Simulation summary

LAK on r2SCAN geometries gives a Zn atom (bonded to 4 O; 3.64 Å from the defect) at interstitial H (charge -1; as H on metal; nearest metals Zn at 1.6 Å, Zn at 1.8 Å, Zn at 3.0 Å, Zn at 3.0 Å and Zn at 3.2 Å) in non-crystalline Ga-Zn oxide of metal composition Ga:Zn = 1:5 (remark: such values missed their lab check; a learned potential made the glass; usually not the lowest form at this charge) a quadrupole coupling C_Q of ⁶⁷Zn of 6.5 MHz.
r2SCAN+rVV10 on rescaled rev-vdW-DF2 geometries gives outward O diffusion at Ru(101̄1) (least tightly bound of 7 adsorbed O per cell (10.6 per nm²), returning to its most stable surface site from its most stable site up to 2.15 Å below, with the others kept on the surface) (remark: not checked against measurements; a host atom moved far off its site) an overall barrier (without zero-point energy) of 0.38 eV.